First-principles data

Formula; System; Functional; Minimum adsorbate–surface Cl–Ni distance [angstrom]; Maximum Cl-Si bond length within the adsorbate [angstrom]
SiCl4 adsorbed on Ni-terminated δ-Ni2Si(100) (axes b < a < c) precovered with 22.9 Ni per nm²; A = 1.05 nm²; rev-vdW-DF2; 2.31; 2.08